Calculated properties

Calculations on CuGe4P3 (Pc, monoclinic) (gap: HSE06, wavelength: 589, thickness: 500) with r2SCAN with independent particles and HSE06's gap yield an electronic permittivity by independent particles of 13.98.

Calculations on Cd3Hf2O7 (Cmc21) with an optimally tuned hybrid with spin-orbit coupling yield a calculated band gap of 3.96 eV.